formula	symmetry	functional	remark	result
Y₂NiIn₈	P4/mmm	r2SCAN	-	mean Bader basin volume (Y) 16.9 Å³; mean Bader basin volume (Ni) 16.0 Å³; mean Bader basin volume (In) 25.4 Å³
BiSn4Te7	P-3m1	r2SCAN+rVV10	-	interband ε2 (0.5 eV) 55; interband ε2 (0.75 eV) 27; interband ε2 (1 eV) 13; interband ε2 (1.25 eV) 11; interband ε2 (1.5 eV) 13; interband ε2 (2 eV) 29
Na₄Ho₃TmSe₈	R3̄m	HSE06	4f levels left out	computed band gap 2.64 eV
K₄CeY₃S₈	R3̄m	r2SCAN+rVV10	-	site moments (Ce) 0.99 μB
CrMnB2	Amm2	r2SCAN	metallic, and in good metals electrons carry most of the heat	bulk over shear modulus 1.21; longitudinal sound speed 9.24 km/s; transverse sound speed 5.80 km/s; mean sound speed 6.38 km/s; Debye temperature 936 K; minimum lattice thermal conductivity 2.8 W/(m K)
LaYSb2O8	I-4	r2SCAN	-	computed least direct gap with spin-orbit coupling 3.36 eV
Hg2Te2O7	C2/c	r2SCAN shifted to the HSE06 gap	-	onset of direct absorption at 1 per μm 3.22 eV; computed onset above band gap 0.15 eV; onset of direct absorption at 10 per μm 3.61 eV; direct absorption at 589 nm 0.00 per μm; efficiency of an ideal solar cell 0.5 μm thick by direct absorption 2.6 %
V₂Rh₆Ir	C2/m	r2SCAN	-	absorption of a small sphere in water (400 to 700 nm) 6.3 μm²/μm³; absorption of a small sphere in water (700 to 1350 nm) 1.9 μm²/μm³
InV(BF₄)F₂	P1	r2SCAN+U+rVV10	-	other spins edge below the valence band top 1.23 eV; other spins edge above the conduction band bottom 0.06 eV
Sr3Pt3Ge	C2/m	r2SCAN	-	volume 25.0 Å³/atom
Rb₂DyAcSe₄	P2/m	r2SCAN+rVV10	-	hole mass (at 5° from a) 0.56 m_e; hole mass (along b) 0.90 m_e; hole mass (at 5° from the normal to the ab plane) 3.2 m_e
Ca₃CeTh₂As₆	C2/m	r2SCAN+rVV10	-	volume 26.9 Å³/atom
YIn7	Fm-3m	r2SCAN	-	shear modulus 13.8 GPa; Young's modulus 37.8 GPa; Poisson ratio 0.37; density 7.21 g/cm³; hydrostatic bulk modulus 49.9 GPa; universal anisotropy index 0.00
Cu5SnGe	P4/mmm	r2SCAN	-	permittivity at 633 nm (ε1) -4.0; permittivity at 633 nm (ε2) 8.2
Pr₃Ni₁₃B₂	P6/mmm	r2SCAN	-	net moment without 4f moments 0.00 μB per formula unit
K₂BaSiTe₄	I4̄2m	HSE06	-	computed least direct gap 1.81 eV; computed band gap with spin-orbit coupling 1.75 eV; computed least direct gap with spin-orbit coupling 1.75 eV
Sr₃InRhO₆	R3̄c	r2SCAN	-	hole mass (in the ab plane) 7.7 m_e; hole mass (along c) 1.6 m_e
FeNiP4	P2/m	r2SCAN	-	field gradient Vzz (Fe) 8.42 ×10²¹ V/m²; field gradient's asymmetry (Fe) 0.84; field gradient Vzz (Ni) -2.44 ×10²¹ V/m²; field gradient's asymmetry (Ni) 0.63; quadrupole coupling size (Ni) 9.55 MHz; highest NQR line (Ni) 5.08 MHz
La₂Pd₆Ge	C2/m	r2SCAN	-	elastic constant (C11) 173 GPa; elastic constant (C12) 94.8 GPa; elastic constant (C13) 96.6 GPa; elastic constant (C22) 192 GPa; elastic constant (C23) 93.7 GPa; elastic constant (C33) 166 GPa
Sc₂Pt₂Ga	Immm	r2SCAN	-	states at the Fermi level 0.51 per eV per atom
Zr₂IrSi	Amm2	r2SCAN	-	resistivity times mean free path along worst axis 15.7 ×10⁻¹⁶ Ω m²
Na₂CuFeF₇	Cc	r2SCAN+U	-	magnetic moment 0.00 μB/atom
BaSrPbCl₆	P3̄1c	r2SCAN+rVV10	-	energy above hull 104 meV/atom; cohesive energy 4.06 eV/atom; density 3.50 g/cm³; formation energy with spin-orbit coupling -2.338 eV/atom
RbBiZnO₃	P2₁/m	r2SCAN + spin-orbit coupling	-	r2SCAN gap with the coupling 2.20 eV